Task: estimate the DFT (PBEsol) result for a (100)-oriented surface of Mg3SSe2 (Immm) (3.8-Å-thick slab).
Answer: surface energy γ 0.63 J m⁻²

Task: estimate the r2SCAN+D3(BJ) result for a neutral Ca vacancy (site 2 of 2) in CaF2 (P-62m) (27-atom cell).
Answer: total magnetic moment per cell 2 μ_B and largest single-site spin moment (m_max) 0.316 μ_B